First-principles data

crystal & space group & theory & remark & ΔE$_{f}$ [eV atom⁻¹] & measured \\
\hline
hexagonal Ni$_{2}$SiGe$_{2}$ & P6$_{3}$/mmc & PBE & - & -0.23 & - \\
trigonal Pb$_{3}$Ge$_{5}$ & P3m1 & SevenNet-l3i5 (machine-learned potential) & doubtful: it relaxed to a cell whose proportions differ from the given one's by over 8% & 0.14 & - \\
L12 LaTl3 & Pm-3m & LDA & - & -0.44 & formation enthalpy -181 kJ/mol, or -0.468 eV/atom (AuCu3 type, 298 K, calorimetry) \\
B1 yttrium monosulphide & - & r²SCAN+rVV10 & - & -2.36 & - \\
orthorhombic NiRu & Pmm2 & r2SCAN & doubtful: it includes the strain energy of another functional's geometry & 0.13 & - \\
monoclinic ZrGe$_{2}$SiS$_{8}$ & C2/m & LDA & - & -0.59 & - \\
orthorhombic MgHgH$_{3}$F & Amm2 & LDA & doubtful: it includes the strain energy of another functional's geometry & -0.68 & - \\
tetragonal IrPtAl$_{2}$ & P4/mmm & r2SCAN & doubtful: it includes the strain energy of another functional's geometry & -1.00 & - \\
rhombohedral Li$_{2}$NbPO$_{6}$ & R3 & SevenNet-0 (machine-learned potential) & - & -2.21 & - \\
Hf3Nb3C2N4 & Cm & r2SCAN & - & -1.42 & - \\
monoclinic PtPdTe$_{4}$ & P2$_{1}$/c & PET-OMAD-S (machine-learned potential) & doubtful: it includes the strain energy of another functional's geometry & -0.26 & - \\
triclinic Ba$_{2}$Mn$_{2}$VF$_{12}$ & P-1 & PBE+U & - & -3.44 & - \\
rhombohedral La$_{2}$PtGeO$_{6}$ & R-3 & MACE-MPA-0 (machine-learned potential) & - & -2.30 & - \\
Mg5Se2Te3 & Cm & r2SCAN & - & -1.21 & - \\
cubic potassium hexabromoselenate(IV) (K$_{2}$SeBr$_{6}$) & Fm-3m & SCAN & doubtful: it includes the strain energy of another functional's geometry & -1.14 & - \\
tetragonal Pb$_{2}$SnTaO$_{6}$ & P4/mmm & SevenNet-0 (machine-learned potential) & - & -1.76 & - \\